{"compound": "KRb2Bi", "space_group": "F-43m", "method": "PBE0", "remark": "doubtful: it includes the strain energy of another functional's geometry", "energy relative to the composition-weighted average of Rb3Bi and K3Bi in their Fm-3m forms [meV/atom]": -8.049}